DFT results

r2SCAN gives Zn4MnS5 in Cm a mean Zn Bader volume of 13.2 Å3, a mean Mn Bader volume of 13.7 Å3 and a mean S Bader volume of 26.7 Å3.
r2SCAN+U gives rhodochrosite (MnCO3) in R-3c an occupation n_3d per Mn atom of 5.2, a Mn 3d-band center vs. VBM (occupied states) of -2.08 eV, an occupation n_2p per C atom of 1.4, a C 2p-band center vs. VBM (occupied states) of -7.17 eV, an occupation n_2p per O atom of 4.9 and an O 2p-band center vs. VBM (occupied states) of -4.37 eV.
r2SCAN predicts that Fe$_2$VGa in P4/mmm, no. 123 has an occupation n_3d per Fe atom of 6.9, a centre of gravity of the occupied Fe 3d states with respect to the Fermi energy of -2.17 eV, an occupation n_3d per V atom of 3.9, a centre of gravity of the occupied V 3d states with respect to the Fermi energy of -2.23 eV, an occupation n_4s per Ga atom of 1.1 and a centre of gravity of the occupied Ga 4s states with respect to the Fermi energy of -7.56 eV.
r2SCAN predicts that Y$_2$Ir$_4$GaSi$_3$ in P$\bar{4}$m2, no. 115 has a plasma energy ħω_p of 3.93 eV, an rms band velocity at the Fermi level of 4.37 ×10⁵ m/s, a figure of merit ρ$_{0λ}$ of 15.2 ×10⁻¹⁶ Ω m², a minimum unscreened plasma frequency of 2.85 eV, a plasma frequency along the direction where it is highest of 4.38 eV and a resistivity–mean free path product along the best axis of 13.0 ×10⁻¹⁶ Ω m².
r2SCAN+U gives Pb$_2$Mn(HF$_2$)F$_8$ in P$\bar{1}$, no. 2 a heat of formation of -2.31 eV atom⁻¹.
r2SCAN predicts that Tb2HfS5 in Pnma has a mean Tb Bader volume of 15.7 Å3, a mean Hf Bader volume of 12.1 Å3 and a mean S Bader volume of 23.8 Å3.
r2SCAN gives Co$_5$Ni$_6$Pd in Cmmm, no. 65 a site-resolved magnetic moment (Pd) of 0.26 μB.
r2SCAN+rVV10 predicts that Ca$_4$SnTe$_5$ in I4/mmm, no. 139 has an in-plane (ab) hole effective mass of 0.076 m0.
r2SCAN+rVV10 gives LiAuIn2Te4 in I-42m a Te 5s-band center vs. VBM (occupied states) of -11.18 eV, an occupation n_5p per Te atom of 4.5 and a Te 5p-band center vs. VBM (occupied states) of -2.58 eV.
r2SCAN gives Sc$_2$VPd$_9$ in P4/mmm, no. 123 a mean Sc Bader volume of 9.9 Å3, a mean V Bader volume of 10.2 Å3 and a mean Pd Bader volume of 17.1 Å3.
r2SCAN predicts that MoSeBr in F-43m has an electron effective mass m* of 0.87 m0.
r2SCAN predicts that TaRh3Zn2 in P4/mmm has a plasma energy ħω_p of 2.82 eV, an rms band velocity at the Fermi level of 3.93 ×10⁵ m/s, a figure of merit ρ$_{0λ}$ of 27.8 ×10⁻¹⁶ Ω m², a minimum unscreened plasma frequency of 2.66 eV, a plasma frequency along the direction where it is highest of 2.90 eV and a resistivity–mean free path product along the best axis of 24.2 ×10⁻¹⁶ Ω m².
r2SCAN gives AgZn$_2$ in Cm, no. 8 an abs. cross section per particle volume (small sphere in water, 400–700 nm) of 12 μm²/μm³ and an abs. cross section per particle volume (small sphere in water, 700–1350 nm) of 2.5 μm²/μm³.
r2SCAN+rVV10 gives Ba$_2$SnBr in C2/m, no. 12 a L* value of 64, an a* of 2, a CIELAB b* (+ yellow, − blue) of -1 and a colour coordinate C* (CIELAB) of 2.
r2SCAN gives TaV$_2$Pt in Ama2, no. 40 an electronic DOS at the Fermi energy of 0.86 per eV per atom.
r2SCAN gives Ag$_2$CrO$_5$ in C2/c, no. 15 a B/G ratio of 3.30, a longitudinal sound velocity v$_L$ of 4.10 km s⁻¹, a transverse sound velocity of 1.90 km s⁻¹, an average speed of sound of 2.14 km s⁻¹, a Debye temperature (Θ$_D$) of 265 K and a minimum lattice contribution to the thermal conductivity of 0.76 W m-1 K-1.
r2SCAN+rVV10 gives C$_4$H$_{12}$CuN$_2$O$_6$ in C2/c, no. 15 an occupation n_2p per C atom of 2.2, a C 2p-band center vs. VBM (occupied states) of -6.25 eV, an occupation n_2p per O atom of 4.7 and an O 2p-band center vs. VBM (occupied states) of -4.12 eV.
r2SCAN+U predicts that NdTiO3 in Pnma has a B/G ratio of 2.68, a longitudinal sound velocity v$_L$ of 6.50 km s⁻¹, a transverse sound velocity of 3.24 km s⁻¹, an average speed of sound of 3.64 km s⁻¹, a Debye temperature (Θ$_D$) of 469 K and a minimum lattice contribution to the thermal conductivity of 1.4 W m-1 K-1.
r2SCAN predicts that Zr$_6$GaSn$_2$ in P$\bar{6}$2m, no. 189 has an unscreened free-electron (Drude) plasma energy of 2.79 eV, a minimum Drude plasma frequency over polarization directions of 1.88 eV, a position of the lowest plasmon resonance of 16.25 eV, a plasmonic FOM (−Re ε/Im ε) at 633 nm of 0.26, a percentage of solar radiation absorbed by an opaque slab of 47 % and a daylight transmittance of a 10 nm film of 35 %.
r2SCAN+U predicts that SrLaTi2O6 in I-42m has a magnetization M of 0.10 μB per atom.
r2SCAN gives sodium thallide in P6$_3$/mmc, no. 194 an interband part of Im ε(ω) at a photon energy of 3 eV of 7.5 and an interband part of Im ε(ω) at a photon energy of 5 eV of 2.6.
r2SCAN+rVV10 shifted to the HSE06 gap predicts that Bi$_4$Te$_2$O$_9$Br$_2$ in P4mm, no. 99 has a direct absorption onset at α = 1 μm⁻¹ of 3.77 eV, a theoretical offset of the absorption onset above the band gap of 0.75 eV, a direct absorption onset at α = 10 μm⁻¹ of 4.18 eV, a direct optical absorption coefficient α at λ = 589 nm of 0.00 per μm and a η$_{max}$ of an ideal 0.5 μm thick solar cell (direct transitions only) of 0.5 %.
HSE06 predicts that HgI$_2$Cl in P1, no. 1 has a theoretical energy gap of 2.68 eV.
r2SCAN gives CuTcO4 in Cmcm an electron effective mass along the b axis of 0.66 m0, an electron effective mass along [100] of 0.68 m0 and a c-axis electron effective mass of 1.5 m0.
r2SCAN gives orthorhombic Ag2SO4 in Fddd an E_above_hull of 0.0 meV atom⁻¹, a cohesion energy of 3.85 eV atom⁻¹ and a mass density of 5.41 g cm⁻³. In the lab, it shows a density of 5.45 g/cm³ (orthorhombic, 302.4 K).
r2SCAN+U predicts that La3MoO7 in Pmn21 has an effective density of states at the valence band edge at 300 K of 9.9e+19 cm⁻³, a ΔE to next VB (same spin) of 0.00 eV and an E$_{VBM}$ − E$_{VBM}$(opposite spin) of 1.56 eV.
r2SCAN+rVV10 predicts that Rb2H4TeO6 in C2/c has a minimum H–O interatomic distance of 1.00 Å, a minimum Te–O interatomic distance of 1.87 Å and a minimum Rb–O interatomic distance of 2.85 Å.
r2SCAN+rVV10 gives Si$_2$H$_6$S in Pbcn, no. 60 a heat of formation of -0.14 eV atom⁻¹.
r2SCAN+U shifted to the HSE06 gap predicts that MnVCl$_4$ in Imma, no. 74 has a refractive index n$_a$ at 589 nm of 1.85, an index of refraction along b at a wavelength of 589 nm of 1.84 and a refractive index at 589 nm for light polarized along c of 1.85.
r2SCAN predicts that Ir$_2$Pd$_3$ in R$\bar{3}$m, no. 166 (remark: metallic, and in good metals electrons carry most of the heat) has a B/G ratio of 2.47, a longitudinal sound velocity v$_L$ of 4.87 km s⁻¹, a transverse sound velocity of 2.50 km s⁻¹, an average speed of sound of 2.80 km s⁻¹, a Debye temperature (Θ$_D$) of 341 K and a minimum lattice contribution to the thermal conductivity of 0.92 W m-1 K-1.
r2SCAN predicts that Mg$_8$Pd$_2$Sn$_3$ in Cmmm, no. 65 has an unscreened free-electron (Drude) plasma energy of 4.08 eV, a minimum Drude plasma frequency over polarization directions of 2.69 eV, a position of the lowest plasmon resonance of 12.07 eV, a plasmonic FOM (−Re ε/Im ε) at 633 nm of 0.58, a percentage of solar radiation absorbed by an opaque slab of 31 % and a daylight transmittance of a 10 nm film of 20 %.
r2SCAN+rVV10 predicts that Li$_3$Tl$_3$ZnBr$_8$ in R$\bar{3}$m, no. 166 has a density of states effective mass for electrons of 0.43 m0, a conduction band effective density of states N$_c$ at 300 K of 7e+18 cm⁻³, a ΔE to next CB of 0.71 eV, a hole effective mass of 0.69 m0, a DOS effective mass m*$_{DOS}$ (holes) of 1.1 m0 and an effective density of states at the valence band edge at 300 K of 2.9e+19 cm⁻³.